{"compound": "Sb-doped 2H-MoS2 (P63/mmc) with 1% of S sites substituted (3.7×10²⁰ cm⁻³)", "system": "bulk van der Waals crystal, ordered neutral dopants, lattice fixed at undoped-host r2SCAN+rVV10 values, 3m site", "method": "r2SCAN+rVV10", "remark": "not checked against measurements", "average bond length around Sb [Å]": 2.727, "Sb offset from the regular lattice position [Å]": 0.40, "⟨d_NN⟩ of the replaced atom in the pure host [Å]": 2.405}
{"compound": "MgZnO2:Sb (Pmc2₁, No. 26) with Sb substituting for 3.12% of the Mg (6.6×10²⁰ cm⁻³)", "system": "ordered alloy, periodic array of neutral dopants, at the undoped r2SCAN lattice, site symmetry m", "method": "r2SCAN", "remark": "not checked against measurements", "average bond length around Sb [Å]": 2.170, "shortest distance from Sb to an atom in its first coordination shell [Å]": 2.033, "maximum nearest-neighbour distance of Sb [Å]": 2.581, "Sb offset from the regular lattice position [Å]": 0.20, "⟨d_NN⟩ of the replaced atom in the pure host [Å]": 1.964}